PET-OMat-S (machine-learned potential) run on ordered InAs0.4Sb0.6 (space group Imm2) finished: lowest Γ-point phonon frequency excluding acoustic modes (imaginary reported as negative) = 31.58 cm^-1
GGA-PBEsol run on Sn2CSi (space group R3m) finished: lowest Γ-point phonon frequency excluding acoustic modes (imaginary reported as negative) = -54.75 cm^-1
r²SCAN run on InB4NAs4 (space group R3m), -1.2% equibiaxial strain in (10-10) finished: lowest Γ-point phonon frequency excluding acoustic modes (imaginary reported as negative) = 65.42 cm^-1
r²SCAN run on zinc silver tin telluride ZnAg2SnTe4 (space group I-42m) finished: lowest Γ-point phonon frequency excluding acoustic modes (imaginary reported as negative) = 33.84 cm^-1
rVV10 run on HRhS2 (space group Pmn21), -1% biaxial strain in the (010) plane finished: lowest Γ-point phonon frequency excluding acoustic modes (imaginary reported as negative) = 95.24 cm^-1
rVV10 run on ZrSSe (space group P21/m), -0.75% equibiaxial strain in (100) finished: lowest Γ-point phonon frequency excluding acoustic modes (imaginary reported as negative) = 64.29 cm^-1
r²SCAN run on Ti4TaCu3 intermetallic (space group P4/mmm) finished: lowest Γ-point phonon frequency excluding acoustic modes (imaginary reported as negative) = 58.84 cm^-1
HSE run on Ta4NiAl intermetallic (space group I422) finished: lowest Γ-point phonon frequency excluding acoustic modes (imaginary reported as negative) = 58.12 cm^-1